Computed values

| formula | system | method | remark | result |
|---|---|---|---|---|
| interstitial O in amorphous In-Ga-Zn oxide (In:Ga:Zn = 4:1:1) | at a site where it rests at charge 0 as a peroxide ion, with O bonded to In at 2.10 Å, In at 2.37 Å, and O bonded to In at 2.23 Å, In at 2.28 Å | HISS | a learned potential made the glass; not checked against measurements, and a related check on crystals missed; one site in one model | (2-/0) defect level below the bottom of the conduction band 1.31 eV; (2-/0) defect level above the top of the valence band 1.88 eV |
| AlHMe2 adsorbed on bare RuAl(110) | coverage 1.00 per nm², reacted: split into AlC2H6 (on Ru) and H (on Ru), 1 Al-H bond opened | vdW-DF2 | the same calculation in r2SCAN+rVV10 missed its lab check; counts from the monomer, though the vapour can be largely dimers; other products may be lower | reactive adsorption energy relative to the gas-phase molecule (negative = exothermic) -1.71 eV |